Simulation summary

CeSiO4 in I41/amd by r2SCAN + spin-orbit coupling => conductivity-to-relaxation-time ratio (undoped, a direction, 900 K) 0.0013 ×10¹⁸ per Ω m s, intrinsic c-axis conductivity per unit relaxation time (σc/τ) at T = 900 K 0.00059 ×10¹⁸ per Ω m s
MgNiSi2O6 in #15, temperature: 300 K by r2SCAN+U => wavenumber below which modes carry 50% of the heat in a polycrystal with 100 nm grains 126 1/cm, wavenumber below which modes carry 90% of the heat in a polycrystal with 100 nm grains 326 1/cm